Simulation summary

At the r²SCAN level, CuZn2(AsO4)2 (space group P-1) shows a shear modulus of 39.4 GPa, a Young's modulus of 103 GPa, a Poisson ratio of 0.30, a density of 5.03 g/cm³, a hydrostatic bulk modulus of 78.2 GPa and a universal anisotropy index of 1.1. Experiment gives CuZn2(AsO4)2 (P-1) a density of 5.23 g/cm³ (stranskiite, printed as specific gravity).
According to r²SCAN, Ca2Cu4SnSb3 (space group P-4m2) has a volume of 21 Å³/atom.
According to r²SCAN, CaLaGa (space group P63/mmc) has an absorption of a small sphere in water (400 to 700 nm) of 18 μm²/μm³ and an absorption of a small sphere in water (700 to 1350 nm) of 4.2 μm²/μm³.
At the r2SCAN shifted to the HSE06 gap level, Ac2CrO6 (space group C2/c) shows an onset of direct absorption at 1 per μm of 3.16 eV, a calculated onset above band gap of 0.09 eV, an onset of direct absorption at 10 per μm of 3.35 eV, a direct absorption at 589 nm of 0.00 per μm and an efficiency of an ideal solar cell 0.5 μm thick by direct absorption of 3.0 %.
At the r2SCAN+U level, CuHgZnF6 (space group C2/c) shows an electrons per atom (filled shells, Cu 3d) of 9.1, a band centre from the valence band top (filled shells, Cu 3d) of -2.85 eV, an electrons per atom (filled shells, Hg 5d) of 9.9, a band centre from the valence band top (filled shells, Hg 5d) of -4.07 eV, an electrons per atom (filled shells, Zn 3d) of 10 and a band centre from the valence band top (filled shells, Zn 3d) of -3.35 eV.
At the r²SCAN level, FeCo2 (space group P4/mmm) (remark: metallic, and in good metals electrons carry most of the heat) shows a bulk over shear modulus of 1.75, a longitudinal sound speed of 6.43 km/s, a transverse sound speed of 3.66 km/s, a mean sound speed of 4.07 km/s, a Debye temperature of 541 K and a minimum lattice thermal conductivity of 1.5 W/(m K).
According to HSE, C2H8AgAsF6N2 (space group Pnma) has a calculated least direct gap of 4.16 eV and a calculated band gap with spin-orbit coupling of 4.14 eV.
According to r²SCAN, Ba2BiPtO6 (space group Fm-3m) has a bulk modulus of 86 GPa.